Simulation summary

r2SCAN+rVV10 gives the TiN(100)/RuTe2(100) interface (remark: this method failed a lab check: work of separation) a work of separation W_sep of 0.770 J m-2.
r2SCAN+rVV10 predicts that Fd-3m MgRh2O4(100) on Fm-3m SrS(100) has a work of separation W_sep of 1.77 J m-2, a shortest interatomic distance across the interface of 2.29 Å and an interface dipole barrier of 1.79 eV.
r2SCAN+rVV10 gives the HfSiS(001)/TiN(100) interface a work of separation W_sep of 0.800 J m-2, a shortest interatomic distance across the interface of 2.93 Å and a contact potential difference Φ(film) − Φ(substrate) of 1.85 eV.
r2SCAN+rVV10 predicts that the LaAsTe(101)/BaBiO3(010) interface has a work of separation W_sep of 1.25 J m-2, a shortest interatomic distance across the interface of 1.96 Å and an interface dipole barrier of -0.883 eV.
r2SCAN+rVV10 gives the RuAl(110)/Mg2GeO4(110) interface (remark: this method failed a lab check: work of separation) a work of separation W_sep of 1.83 J m-2.
r2SCAN+rVV10 predicts that CuAu(101) in contact with baddeleyite-type HfO2(001) (remark: this method failed a lab check: a work of adhesion's change between two substrates) has a work of separation W_sep of 1.05 J m-2, a work of adhesion (capped at twice the metal surface energy) of 1.05 J m-2 and a contact angle θ of 105 °.
r2SCAN+rVV10 gives the Ag2SiO3(001)/Ba2ZrS4(001) interface a work of separation W_sep of 1.37 J m-2, a shortest interatomic distance across the interface of 2.31 Å and an interface dipole barrier of 0.929 eV.
r2SCAN+rVV10 predicts that the Ni2Ge(001)/LiC(101) interface (remark: this method failed a lab check: work of separation) has a work of separation W_sep of 1.75 J m-2.
r2SCAN+rVV10 predicts that Fddd Sc2S3(001) on I-42m Cu2HgSiTe4(001) has a work of separation W_sep of 0.508 J m-2, a shortest interatomic distance across the interface of 2.22 Å and an interface dipole barrier of 0.178 eV.
r2SCAN+rVV10 predicts that the body-centered cubic W(100)/BaMoO3(100) interface has a work of separation W_sep of 3.71 J m-2, a shortest interatomic distance across the interface of 2.06 Å and a contact potential difference Φ(film) − Φ(substrate) of 1.21 eV.
r2SCAN+rVV10 gives the CuS2(110)/YScO3(001) interface (remark: this method failed a lab check: work of separation) a work of separation W_sep of 1.36 J m-2.
r2SCAN+rVV10 gives Nb(110) in contact with NaCl(001) (remark: this method failed a lab check: a work of adhesion's change between two substrates) a work of separation W_sep of 0.400 J m-2, a work of adhesion (capped at twice the metal surface energy) of 0.405 J m-2 and a contact angle θ of 147 °.
r2SCAN+rVV10 gives the Au(111)/RbNdS2(10-14) interface (remark: this method failed a lab check: work of separation) a work of separation W_sep of 0.800 J m-2.
r2SCAN+rVV10 gives P43212 Cu2S(100) on R-3m RbLaO2(10-14) a work of separation W_sep of 0.728 J m-2, a shortest interatomic distance across the interface of 1.81 Å and an interface dipole barrier of 2.01 eV.
r2SCAN+rVV10 predicts that the Cu2ZnSiS4(110)/SnTe(100) interface has a work of separation W_sep of 0.321 J m-2, a shortest interatomic distance across the interface of 2.66 Å and an interface dipole barrier of 0.684 eV.
r2SCAN+rVV10 gives the CrGeTe3 bilayer (remark: this method failed a lab check: work of separation) an ideal work of separation of 0.282 J m-2.
r2SCAN+rVV10 predicts that the VN(100)/YAlO3(001) interface, coincidence cell 2 (remark: this method failed a lab check: work of separation) has a work of separation W_sep of 1.70 J m-2.
r2SCAN+rVV10 predicts that the AlGaN2(010) [wurtzite (10-10)]/LaYO3(110) interface has a work of separation W_sep of 2.18 J m-2, a shortest interatomic distance across the interface of 1.83 Å and an interface dipole barrier of 2.43 eV.
r2SCAN+rVV10 predicts that the cubic TaN(100)/RhSi(100) interface has a work of separation W_sep of 2.37 J m-2, a shortest interatomic distance across the interface of 2.52 Å and a contact potential difference Φ(film) − Φ(substrate) of -1.45 eV.
r2SCAN+rVV10 gives the cubic TaN(100)/Cu(111) interface a work of separation W_sep of 2.27 J m-2, a shortest interatomic distance across the interface of 2.56 Å and a contact potential difference Φ(film) − Φ(substrate) of -1.81 eV.
r2SCAN+rVV10 gives Fd-3m YPt2(111) on P63/mmc InSe(0001) (remark: this method failed a lab check: work of separation) a work of separation W_sep of 1.48 J m-2.
r2SCAN+rVV10 gives the Mg2Si(111)/CaGeN2(001) interface a work of separation W_sep of 1.56 J m-2, a shortest interatomic distance across the interface of 1.85 Å and an interface dipole barrier of 0.138 eV.
r2SCAN+rVV10 predicts that the YF3(010)/Cu3NbS4(110) interface has a work of separation W_sep of 0.470 J m-2, a shortest interatomic distance across the interface of 2.00 Å and an interface dipole barrier of -0.262 eV.
r2SCAN+rVV10 predicts that the Au(110)/CuAlTe2(110) interface (remark: this method failed a lab check: work of separation) has a work of separation W_sep of 1.24 J m-2.
r2SCAN+rVV10 gives the OsP2(101)/monoclinic Ga2O3(100) interface a work of separation W_sep of 0.885 J m-2, a shortest interatomic distance across the interface of 1.84 Å and an interface dipole barrier of 1.09 eV.
r2SCAN+rVV10 predicts that the cubic TaN(100)/LaZn5(11-21) interface has a work of separation W_sep of 1.91 J m-2, a shortest interatomic distance across the interface of 2.21 Å and a contact potential difference Φ(film) − Φ(substrate) of -0.753 eV.
r2SCAN+rVV10 gives I4/mmm Sr2TiO4(001) on I-42d CuInS2(110), fit 2 a work of separation W_sep of 0.913 J m-2, a shortest interatomic distance across the interface of 2.09 Å and an interface dipole barrier of -3.12 eV.
r2SCAN+rVV10 gives the Si3Ge(210) [diamond structure (310)]/MgH2(101) interface a work of separation W_sep of 1.33 J m-2, a shortest interatomic distance across the interface of 1.52 Å and an interface dipole barrier of 1.20 eV.
r2SCAN+rVV10 predicts that the TbAs(100)/Ir3Si4(100) interface has a work of separation W_sep of 1.52 J m-2, a shortest interatomic distance across the interface of 2.51 Å and a contact potential difference Φ(film) − Φ(substrate) of -0.764 eV.
r2SCAN+rVV10 gives Ca(001) in contact with N-terminated Ta2N(0001) a work of separation W_sep of 2.17 J m-2, a work of adhesion (capped at twice the metal surface energy) of 1.10 J m-2, a contact angle θ of 0 ° and a film–substrate separation of 1.67 Å.
r2SCAN+rVV10 gives Im-3m Li(110) on P6/mmm ZrB2(11-20) a work of separation W_sep of 2.64 J m-2, a shortest interatomic distance across the interface of 2.23 Å and a contact potential difference Φ(film) − Φ(substrate) of -0.845 eV.
r2SCAN+rVV10 predicts that the Ho(10-10)/CaGe2O5(10-1) interface, coincidence cell 3 (remark: this method failed a lab check: work of separation) has a work of separation W_sep of 5.61 J m-2.